Na3TeF (space group R-3m) | HSE06 hybrid DFT | theoretical largest gap near E_F 3.214 eV | theoretical energy of the lowest unoccupied state relative to the highest occupied state 3.214 eV
Ra2AsI (space group R-3m), neutral I vacancy, 28 atoms/cell | B3LYP (remark: doubtful) | theoretical largest gap near E_F 0.868 eV